Simulation summary

compound  space group  case  method  remark  log10 of the equilibrium concentration per lattice site at 400 °C (stoichiometric crystal)  log10 of the equilibrium concentration per lattice site at 400 °C (0.2 at.% excess Lu)  log10 of the equilibrium concentration per lattice site at 400 °C (0.2 at.% excess Si)
LuSi (lutetium monosilicide)  Cmcm  interstitial Lu, in an interstitial hole (non-split), lowest formation energy among the sites found  RPBE + dilute-defect thermodynamics with r2SCAN vibrations  not checked against measurements  -47.1  -36.2  -53.9